{"formula": "SrPdPt₄", "sg": "#187", "xc": "r2SCAN+rVV10", "remark": "doubtful: it includes the strain energy of another functional's geometry", "mixing energy relative to SrPt₅ and SrPd₅ in the P6/mmm structure [meV/atom]": -34.86}